DFT results

With PBEsol, we obtain for PtBa2Si(11-20) surface [No. 160] (8.6 Å slab) a work function Φ of 2.5 eV.